Calculated properties

Q: What does transition-state theory on r²SCAN+rVV10 give for H2O adsorbed on a full inhibitor layer of trimethoxy(propyl)silane (bound by Si(nPr)(OMe)3 → SiC5H13O2* + CH3O*; 1.7 per nm²) on bare TiN(100) (1.78 nm² cell, gas at 10 Pa) (remark: this method missed its lab check on layers' densities and losses)?
A: The log₁₀ of the equilibrium fractional surface coverage of the undissociated molecule at 250 °C, reactions excluded is -6.2.

Task: estimate the transition-state theory on rev-vdW-DF2//r²SCAN+rVV10 result for the reaction [C2H5O]* + Hf(MeCp)2Me(OMe) → Me* + [C2H5O]Hf(MeCp)2(OMe) (Hf(MeCp)2Me(OMe) = methoxo(methyl)bis(methylcyclopentadienyl)hafnium) at a full inhibitor layer of ethanol (bound by EtOH + OH* → C2H5O* + H2O; 5.9 per nm²) on amorphous HfO₂ film surface with an areal OH density of 6.7/nm² (1.19 nm² supercell, gas pressure 10 Pa) (remark: not checked against measurements; a higher saddle may lie on the way; one patch of a glass that a learned potential made; with estimated vibrations).
Answer: log10 of the surface reaction rate constant relative to the adsorbed state, k in s⁻¹, T = 250 °C -23.5

Q: What does r²SCAN+rVV10 give for H2O adsorbed on a full inhibitor layer of CF3COOH (bound by CF3COOH + OH* → C2O2F3* + H2O; 3.4 per nm²) on amorphous SiO₂ film surface with an areal OH density of 4.1/nm² (1.45 nm² periodic slab model) (remark: this method missed its lab check on layers' densities and losses; one patch of a glass that a learned potential made; the slab has a lower form)?
A: The molecular adsorption energy, E(surface + molecule) − E(surface) − E(molecule) is -0.62 eV.

Q: What does r²SCAN+rVV10 give for the reaction HfCl4 → HfCl3* + Cl* at a full inhibitor layer of (dimethylamino)dimethyl(3,3,3-trifluoropropyl)silane (bound by SiMe2(C2H4CF3)(NMe2) → SiC6H13NF3* + CH3*; 1.3 per nm²) on clean W(110) (1.48 nm² periodic slab model) (remark: the inhibitors move aside, over an unknown barrier)?
A: The d_TS(Hf–Cl), reacting atoms is 2.79 Å and the d_TS(Cl–W), reacting atoms is 2.76 Å.